OH-terminated amorphous SiO2 (4.1 OH nm⁻²), band of the O-H stretch of hydrogen-bonded OH bonded to Si (the higher in wavenumber of 2 such; one mode per cell) at the reacting site after the step O-H* + Si(nPr)(OMe)3 → O-Si(OMe)3* + C3H8, computational cell 1.5 nm² in area / r2SCAN+rVV10 (remark: such values missed their lab check in r2SCAN+rVV10; one small patch, and a learned potential made the glass; the product may have lower forms) / harmonic wavenumber 3497 cm-1 / harmonic wavenumber with D in place of H 2546 cm-1